monoclinic SrFeP2O7 (P21/c, monoclinic) was studied in PBEsol, on the structure from r²SCAN+U, of the electrons alone, at long wavelengths, where its n (PBEsol) equals 1.827.

Within PBEsol, on the structure from r²SCAN, of the electrons alone, at long wavelengths, GdAu3O6 (P-3m1) is found to have a n (PBEsol) of 2.556 and a birefringence at the GGA-PBEsol level of 0.571.